First-principles data

Fr2KNiF6 [I4/mmm, tetragonal], neutral H in an interstitial position, 30-site supercell by DFT (PBEsol) → maximum host-atom displacement Δr_max 0.407 angstrom
SnGeS2Se2 [P3m1, trigonal], neutral native Ge interstitial, 24-site supercell by r2SCAN+D3(BJ) → maximum host-atom displacement Δr_max 1.048 angstrom